r²SCAN+rVV10 run on Y-doped wurtzite Al0.67Sc0.33N with Y on 8.33% of cation sites, (0001) film, biaxial strain ε = -1%, one quasi-random cation arrangement in an Al28Sc16Y4N48 cell (remark: not checked against measurements) finished: longitudinal sound velocity v_33^D = 8.48 km/s
GGA-PBEsol run on wurtzite AlN with Gd on 16.7% of the cation sites, (0001) film at +3% biaxial strain, one quasi-random Al40Gd8N48 cell (remark: not checked against measurements) finished: longitudinal sound velocity v_33^D = 7.91 km/s
r2SCAN meta-GGA run on AlN (wurtzite), Si content 6.25% of cation sites, compensating cation vacancies 2.08% of cation sites, (0001) film, biaxial strain ε = -3%, one quasi-random cation arrangement in an Al44Si3N48 cell (remark: not checked against measurements) finished: longitudinal sound velocity v_33^D = 11.76 km/s
GGA-PBEsol run on La-doped wurtzite AlN with La on 16.7% of cation sites, (0001) film, biaxial strain ε = +2%, one quasi-random cation arrangement in an Al40La8N48 cell (remark: not checked against measurements) finished: longitudinal sound velocity v_33^D = 8.23 km/s
DFT-LDA run on La-doped wurtzite Al0.67Sc0.33N with La on 16.7% of cation sites, cell and ions relaxed to zero stress, single Al24Sc16La8N48 SQS cell finished: longitudinal sound velocity v_33^D = 7.17 km/s
r2SCAN meta-GGA run on Ca-Zr co-doped wurtzite AlN with 8.33% Ca and 8.33% Zr on the cation sites, (0001) film, biaxial strain ε = -2%, one quasi-random cation arrangement in an Al40Ca4Zr4N48 cell (remark: not checked against measurements) finished: longitudinal sound velocity v_33^D = 9.90 km/s
HSE06 hybrid DFT run on Mg-Ti co-doped wurtzite GaN with 12.5% Mg and 12.5% Ti on the cation sites, cell and ions relaxed to zero stress, single Ga36Mg6Ti6N48 SQS cell (remark: not checked against measurements) finished: longitudinal sound velocity v_33^D = 7.74 km/s
GGA-PBEsol run on Mg-V co-doped wurtzite AlN with 25% Mg and 12.5% V on the cation sites, cell and ions relaxed to zero stress, single Al30Mg12V6N48 SQS cell (remark: the gap is narrow, which makes responses unsure) finished: longitudinal sound velocity v_33^D = 8.81 km/s